DFT results

amorphous InGaZnO4 (cooled at 3 K/ps), O atom (bonded to 2 In and 1 Ga at 1.85 to 2.20 Å), defect-free, quenched sample 4; HSE06 on r²SCAN geometries (remark: such values missed their lab check; a learned potential made the glass); C_Q(¹⁷O): 5.50 MHz